Calculations on Sr2RhPt3Zn4 in P-4m2 with r²SCAN yield a DOS at EF of 0.29 per eV per atom.